First-principles data

Q: What does MACE-MPA-0+D3(BJ) (machine-learned potential) give for K2CdTiO4 in I-4?
A: The lowest Γ-point phonon frequency excluding acoustic modes (imaginary reported as negative) is 77.08 1/cm.